When CuPt-ordered Ga2PAs (R3m) is calculated with GFN1-xTB (tight binding), the wavenumber of the lowest-lying optical phonon at the Brillouin zone centre (negative if imaginary) is 58.97 1/cm.
When CdZn2SeTe2 (Cm) is calculated with r²SCAN, the wavenumber of the lowest-lying optical phonon at the Brillouin zone centre (negative if imaginary) is 44.15 1/cm.
We ran DFT-LDA on orthorhombic GeSiZr₂ (Pmn2₁) (-3% biaxial strain in the (001) plane) and found that its mean density of states in a window of roughly ±0.2 eV centred on E_F is 0.263 states/eV per atom, its total energy per atom referenced to zero strain is 33.53 meV/atom and its mean in-plane stress σ_∥ (positive = tensile) is -10.86 GPa.
We ran rev-vdW-DF2 on hexagonal MoReS₄ (P-6m2) and found that its atomic volume is 17.7 Å^3/atom.
When rhombohedral Bi₂CaO₆Sn (R-3) (+0.75% biaxial strain in the (0001) plane) is calculated with PBE+D3(BJ) (remark: doubtful), the hole eff. mass (directional harmonic avg.) is 2.518 mₑ.
We ran GGA-PBE on BaAg2ZrTe4 (Cmm2) and found that its distance from Ba to its farthest first-shell neighbor is 3.792 Å.
When cubic Cl₆Cs₂Sn (Fm-3m) is calculated with r²SCAN (remark: doubtful: it includes the strain energy of another functional's geometry), the E_f is -1.76 eV atom⁻¹.
When rhombohedral Cl₆CrK₃Na (R-3m) (at 4 GPa) is calculated with LAK, the total magnetic moment per atom is 0.36 Bohr magnetons per atom.
We ran HSE06@PBE on rhombohedral MgO₆Sn₂Zn (R3) (+1.2% biaxial strain in the (0001) plane) and found that its calculated band gap is 3.60 eV.
When a nanosheet of Pb₂SSe is calculated with r2SCAN+rVV10 (remark: doubtful), the electron effective mass is 0.16 mₑ.
We ran r2SCAN+rVV10 on tetragonal AlInP₂ (P-4m2) (-1% uniaxial strain along [001]) and found that its atomic volume is 22.7 Å^3/atom.
When anti-K2NiF4-type As₂Ca₄O is calculated with GGA-PBEsol, the wavenumber of the lowest-lying optical phonon at the Brillouin zone centre (negative if imaginary) is 103.7 1/cm.
We ran DFT-LDA on hcp Co (P6₃/mmc) and found that its G_H is 131.8 GPa, its polycrystalline Young's modulus (Hill) is 340.6 GPa, its C11 is 459.4 GPa, its C12 is 210.1 GPa, its C13 is 152.5 GPa and its C33 is 507.3 GPa. In experiments on it, the shear modulus is 75 GPa, the Young's modulus is 210 GPa (α (hcp)), the C11 is 307 GPa (hcp), the C12 is 165 GPa (hcp, single crystal, 298 K, adiabatic), the C13 is 102.7 GPa and the C33 is 358.1 GPa (hcp, single crystal, 298 K).
We ran PBEsol+SOC on GeSi3 (Pmn21) and found that its calculated band gap is 0.40 eV.
We ran MS2 on a nanosheet of Mo₂S₅Se₃W₂ and found that its electron effective mass is 0.40 mₑ.
When tetragonal Al₃CoNiRu (P4mm) is calculated with GGA-PBE, the atomic volume is 12.5 Å^3/atom.
When tetragonal C₂Ni₃Ru₃Sc₂ (P-4m2) is calculated with GGA-PBE, the atomic volume is 12.6 Å^3/atom.
When tetragonal BaHfO₆SnSr (P4₂/mmc) is calculated with MACE-MPA-0 (machine-learned potential), the wavenumber of the lowest-lying optical phonon at the Brillouin zone centre (negative if imaginary) is -124.1 1/cm.
We ran GGA-PBEsol on trigonal C₂Nb₆P₅W (P3m1) and found that its D_calc is 7.745 g/cc, its average distance from each atom to its closest neighbor is 2.402 Å, its cell parameter a is 3.175 Å, its lattice constant c is 22.59 Å and its average distance from the P site to its 6 nearest neighbors is 2.502 Å.
We ran GGA-PBEsol on orthorhombic LiPb (Fdd2) (remark: doubtful) and found that its ΔE relative to the P-6m2 configuration is -0.465 meV/atom.
When rhombohedral CGe₅Pb₄ (R3m) is calculated with PET-MAD-S 1.6 (machine-learned potential), the wavenumber of the lowest-lying optical phonon at the Brillouin zone centre (negative if imaginary) is 17.01 1/cm.
When Hf3TiNb2N6 (P-3m1) is calculated with LAK (remark: doubtful: it includes the strain energy of another functional's geometry), the E_f is -1.53 eV atom⁻¹.
We ran PET-OMAD-S (machine-learned potential) on tetragonal BrFRb₂ (P4/mbm) and found that its atomic volume is 29.7 Å^3/atom.
We ran rev-vdW-DF2 on tetragonal OSr (P4/nmm) (remark: doubtful: the cell is unstable against strain in DFT) and found that its C11 is -30.81 GPa, its C12 is 253.3 GPa, its C13 is -13.43 GPa, its C33 is 73.50 GPa, its C44 is 4.50 GPa and its G_H is 32.67 GPa. As measured, OSr (rock salt, Fm-3m) has a shear modulus of 58.69 GPa (single crystal, 298 K, Hill average from single-crystal constants, ultrasonic pulse).